Computed values

Sr4AlSn3 in Pmm2, No. 25 by r2SCAN → mean Bader charge (Sr) 1.33 e, mean Bader charge (Al) -0.72 e, mean Bader charge (Sn) -1.54 e
C16H12F3NO4S in P-1 by r2SCAN+rVV10 → field gradient Vzz (N) -10.2 ×10²¹ V/m², field gradient's asymmetry (N) 0.11, quadrupole coupling size (N) 5.06 MHz, highest NQR line (N) 3.94 MHz, field gradient Vzz (S) 7.91 ×10²¹ V/m², field gradient's asymmetry (S) 0.21